Calculated properties

α-cristobalite SiO2(101) with single silanols (one OH per surface Si) at 4.9 per nm², reaction O-HfCl3* + H2S → O-HfCl2(SH)* + HCl (co-reactant's ligand exchange; following O-H* + HfCl4 → O-HfCl3* + HCl; the grafted Hf is bonded to one O and one OH of the surface), 1.63 nm² cell | RPBE//r²SCAN+rVV10 (remark: not checked against measurements) | reactant adsorption energy (negative if bound): -0.03 eV | energy of reaction between isolated reactants and isolated products: 0.58 eV | reaction energy for the lowest-energy site found, between separated reactants and separated products: 0.60 eV | E_rxn with the gaseous product still adsorbed, relative to the separated reactants: 0.87 eV | desorption energy of the volatile product: -0.30 eV
TiBr* dissociation to Ti* and Br* on γ-TiAl(110) with Al termination | harmonic transition-state theory on optB88-vdW//rev-vdW-DF2 (remark: the same calculation in rev-vdW-DF2 missed its lab check on barriers) | log10 k_f(200 °C) in s⁻¹: 2.8 | log10 k_f(300 °C) in s⁻¹: 4.5 | log10 k_f(400 °C) in s⁻¹: 5.6 | log10 of the reverse reaction rate per site in s⁻¹ at unit coverages and 300 °C: 12.1
prereaction complex for HfI4(g) + Si(NH2)3(g) → HfI3(g) + SiI(NH2)3(g), doublet; second reactant: a molecular model of a K centre, which is a threefold Si with an unpaired electron; surface modeled: silicon nitride | ωB97M-V//ωB97X-D3(BJ) (remark: not checked against measurements; strong spin-orbit coupling is left out) | relative enthalpy ΔH at 298 K (isolated reactants taken as zero): -153.8 kJ mol⁻¹
bare Ru(0001) slab, reaction HfCl4 → HfCl3* + Cl* at a full inhibitor layer of acetic acid (bound by AcOH → C2H3O2* + ½ H2; 7.6 per nm²), less one molecule per cell,, 1.57 nm² cell, gas at 10 Pa | transition-state theory on optB88-vdW//r²SCAN+rVV10 (remark: not checked against measurements; the inhibitors move aside, over an unknown barrier; the product can fall back, so it assumes a further step that takes 1 s; with estimated vibrations) | log10 of the net rate per site in s⁻¹ at 150 °C, ignoring competing reactions: 0.8 | log10 of the net rate per site in s⁻¹ at 250 °C, ignoring competing reactions: 0.4 | log10 of the net rate per site in s⁻¹ at 350 °C, ignoring competing reactions: -1.4
aqueous cleavage of the Ge-S bond of Ge(OH)3-SGeH3 (a cluster model of sulfur-passivated germanium) by HCl, 3 further explicit waters, etchant at 1 mol/L, its parts already together, an alternative to the lowest path found, direct path with no adduct | ωB97M-V/C-PCM//B3LYP-D4 (remark: this method missed its lab check) | Gibbs free energy of activation ΔG‡ at 25 °C for the greatest climb from the reactants or any previously reached minimum: 69.1 kJ mol⁻¹
N on O's site in amorphous In-Ga-Zn oxide (In:Ga:Zn = 5:1:6), at an O site originally bonded to Zn at 1.99 Å, In at 2.05 Å, Zn at 2.12 Å, In at 2.31 Å | DD-PBE0 (remark: a learned potential made the glass; not checked against measurements, and a related check on crystals missed; one site in one model) | reaction energy E_r for occupying the vacant O site from ½N2 (charge state going from 0 to -1, electron chemical potential at the CBM, negative if downhill): 1.08 eV | reaction energy E_r for occupying the vacant O site from ½N2 (charge state going from +2 to -1, electron chemical potential at the CBM, negative if downhill): -0.03 eV
gas-phase dissociative electron attachment e⁻ + InCl(NEtMe) → In(NEtMe)⁻ + Cl | ωB97M-V//ωB97X-D3(BJ) (remark: not checked against measurements) | thermochemical threshold at 0 K: 2.37 eV
zincblende BAs, Ni substitutional on B (Ni_B) | DD-RSH-CAM (remark: this method missed its lab check on levels) | photoluminescence linewidth at 300 K for recombination of a conduction-band electron with the defect in charge state 0: 0.24 eV